According to MS2, half-Heusler BiPdSc has an atomic volume of 22.3 Å3/atom.
According to HSE06, AuBeAs in P63mc has a computed VBM–CBM gap of 0.00 eV.
According to AM05, Cd2LaZn3 in P6/mmm, hexagonal has an electronic density of states near the Fermi level (within about 0.2 eV) of 0.427 states/eV per atom.
According to PBEsol, MgSe5Sr4 in R-3m, rhombohedral has a θD from the mean sound velocity of 269.5 K.